Computed values

Within SCAN, Sc6SiGeC2 (Fm-3m) (+1.6% biaxial strain in the (001) plane, other dimensions held) is found to have a mean density of states in a window of roughly ±0.2 eV centred on EF of 0.471 states/eV per atom.
HInSe₂ (R3m) was studied in PBEsol, where its effective mass of electrons equals 0.12 m₀.
Experimentally, Mn2N (orthorhombic, Pbcn) has an ordered moment of 1.6 μB (for Mn, 120 K). Within BLYP, dimanganese nitride (Pnnm) is found to have a mean density of states in a window of roughly ±0.2 eV centred on EF of 0.671 states/eV per atom, a spin polarization near the Fermi level of -13.30 % and a largest atomic spin magnetic moment of 1.949 Bohr magnetons.
Mg₂Ga₂O₅ (R3m) was studied in PBEsol+U, where its atomic volume equals 11.0 Å^3/atom.
Within HSE06+BSE, Sr2GeO4 (P21/m) (at 4 GPa) is found to have a n_BSE(589 nm) of 1.896.
Y2ZnSb4 (P-4m2) was studied in HSE06, where its atomic volume equals 26.2 Å^3/atom.
Within r²SCAN, BaMgAl₃ (I4̄m2) (-1% uniaxial strain along [100]) is found to have a lowest zone-centre optic mode frequency (negative when imaginary) of 111.7 cm-1.
Ti₃Co₂IrAl₆ (Cmmm) was studied in r²SCAN, where its mean density of states in a window of roughly ±0.4 eV centred on EF equals 0.638 states/eV per atom, its highest Γ-point phonon frequency of the simulation cell equals 383.6 cm-1 and its mixing enthalpy with respect to P4/mmm TiCoAl₂ and P4/mmm TiIrAl₂ equals 0.272 meV per atom.
Within HSE06, Lu₂ScSn₃O₆ (C2/m) is found to have a mean density of states in a window of roughly ±0.4 eV centred on EF of 0.111 states/eV per atom, a highest Γ-point phonon frequency of the simulation cell of 583.2 cm-1 and a mixing enthalpy with respect to R3̄m ScSnO₂ and R3̄m LuSnO₂ of 3.629 meV per atom.
BaCdIn3 (I-4m2) (-1% uniaxial strain along [100]) was studied in r²SCAN, where its atomic volume equals 29.3 Å^3/atom.
boron subphosphide (R3̄m) (at 15 GPa) was studied in PBEsol, where its atomic volume equals 8.1 Å^3/atom.
LN-type zinc tin trioxide (+4.5% uniaxial strain along [1-100]) was studied in r²SCAN (remark: without LO-TO splitting), where its highest optical phonon frequency at Γ equals 687 cm-1.
FrTl2TaO4 (I-42m) was studied in PBEsol, where its calculated band gap Eg equals 0.93 eV.
NiPtAl₂ (P4/mmm) (-0.8% uniaxial strain along [001]) was studied in SevenNet-l3i5 (machine-learned potential) (remark: doubtful: it relaxed to a cell whose proportions differ from the given one's by over 8%), where its strain energy per atom equals 0.230 meV per atom and its uniaxial tensile stress (negative in compression) equals -0.683 GPa.
Within r²SCAN, PtNi₂ (Cmcm) is found to have a mean density of states in a window of roughly ±0.2 eV centred on EF of 1.112 states/eV per atom, a spin polarization near the Fermi level of -76.59 % and a largest atomic spin magnetic moment of 0.885 Bohr magnetons.
Within r²SCAN, Yb2AgRu3Si4 (C222) is found to have an enthalpy of formation of -0.71 eV/atom.
RuNiCu (P3m1) was studied in LDA, where its mean density of states in a window of roughly ±0.2 eV centred on EF equals 1.113 states/eV per atom and its Fermi-surface average of vF equals 3.187 10⁵ m/s.
Ti₄Fe (I4/m) (+0.8% biaxial strain in the (001) plane) was studied in PBEsol, where its mean density of states in a window of roughly ±0.2 eV centred on EF equals 1.294 states/eV per atom, its strain energy per atom equals 1.396 meV per atom and its average of the two in-plane principal stresses (tension taken as positive) equals 1.952 GPa.
Within PBEsol, ordered AuTe₀.₅Se₀.₅ (Cmc2₁) is found to have a mean density of states in a window of roughly ±0.4 eV centred on EF of 0.325 states/eV per atom, a shear modulus (VRH average) of 10.81 GPa, a modulus of elasticity (Hill average) of 30.29 GPa, a highest Γ-point phonon frequency of the simulation cell of 195.0 cm-1, a ν_VRH of 0.401 and a polycrystalline longitudinal sound velocity of 2.545 km/s.
Zr₂RuN₃ (P3̄m1) (on the lattice of Zr2NbN3) was studied in LDA, where its mean density of states in a window of roughly ±0.2 eV centred on EF equals 0.368 states/eV per atom.
Within r²SCAN, Hg₃SeTe₂ (P3m1) is found to have a density of 7.735 g/cm3, a mean nearest-neighbour (NN) spacing of 2.760 Å, a lattice constant a of 4.561 Å, a unit-cell parameter c of 11.15 Å and an avg. NN distance at the Hg site (4 neighbors) of 2.793 Å.
Rb₂HfBr₆ (I4/m) was studied in PBEsol, where its calculated band gap Eg equals 3.15 eV.
aluminium niobate (F4̄3m) was studied in r2SCAN+D3(BJ)-ATM, where its effective mass of electrons equals 2.38 m₀.
RhAl₄ (R3̄m) was studied in PBEsol (remark: without LO-TO splitting), where its highest optical phonon frequency at Γ equals 374 cm-1.
ZnPd2In (Fm-3m) was studied in rVV10, where its mean density of states in a window of roughly ±0.2 eV centred on EF equals 0.389 states/eV per atom and its Fermi-surface average of vF equals 9.353 10⁵ m/s.
AgInBr₄ (I4̄) (at 3 GPa) was studied in HISS+SOC (remark: without LO-TO splitting), where its highest optical phonon frequency at Γ equals 242 cm-1.
Ag₂ZnVTe₄ (I4̄) was studied in PET-OMat-S (machine-learned potential), where its stiffness matrix element C44 equals 13.59 GPa, its ν_VRH equals 0.382, its polycrystalline longitudinal sound velocity equals 3.141 km/s, its transverse sound velocity vt of the polycrystalline aggregate equals 1.372 km/s and its θD from elastic constants equals 147.2 K.
Within r²SCAN, MgCd3In2Bi2 (Fmmm) is found to have a density of 8.056 g/cm3, a mean nearest-neighbour (NN) spacing of 3.102 Å, a lattice constant a of 8.757 Å, a b-axis lattice constant of 8.790 Å, a unit-cell parameter c of 10.81 Å and an average distance from Mg to its 12 nearest neighbors of 3.354 Å.
TiSnS₃Se (Cm) was studied in MN15-L (remark: doubtful: the gap is so narrow that the bands may be crossed or inverted), where its calculated minimum direct band gap equals 0.762 eV.
BSi2P (I-42d) (at 4 GPa) was studied in r²SCAN, where its atomic volume equals 14.7 Å^3/atom.
Within r²SCAN, HgMn₃STe₃ (C2) is found to have an incompressibility of 42 GPa.
Within HSE12, MgScAu₂ (P4/mmm) is found to have a mean density of states in a window of roughly ±0.2 eV centred on EF of 0.398 states/eV per atom and a Fermi-surface average of vF of 8.363 10⁵ m/s.